First-principles data

r2SCAN meta-GGA run on Mg8V5O16 (C2/m, monoclinic) finished: calculated band gap = 0.28 eV